Simulation summary

BiMgAg (space group F-43m), at 3 GPa by WC => density of states within about 0.2 eV of the Fermi level 0.200 states/eV per atom, mean Fermi velocity 8.560 10⁵ m/s
wurtzite ZnS (space group P63mc), +6.75% shear strain between [1-100] and [0001] by DFT-HSE06 => calculated smallest direct gap 3.211 eV, energy relative to the unstrained cell 8.201 meV/atom, shear stress 1.944 GPa [measured: unstrained ZnS (2H, P63mc): band gap 3.91 eV (2 K, gap at Gamma)]
PtCaH4 (space group Immm) by DFT-PBEsol (remark: without LO-TO splitting) => highest zone-center phonon 2108 cm-1
Hf2Sc2O7 (space group Fd-3m) by SevenNet-l3i5 (machine-learned potential) => volume 12.2 Å³/atom
CaPtLi2 (space group P4/mmm), on the lattice of CaPtAu2 by rev-vdW-DF2 => density of states within about 0.2 eV of the Fermi level 0.337 states/eV per atom
Ga3As3Te4Se2 (space group P-1) by DFT-PBEsol (remark: without LO-TO splitting) => highest zone-center phonon 164 cm-1
TiHfSe2Te2 (space group P-3m1) by optB88-vdW (remark: without LO-TO splitting) => highest zone-center phonon 255 cm-1
Ca2NCl (space group R-3m) by DFT-r2SCAN (remark: without LO-TO splitting) => highest zone-center phonon 439 cm-1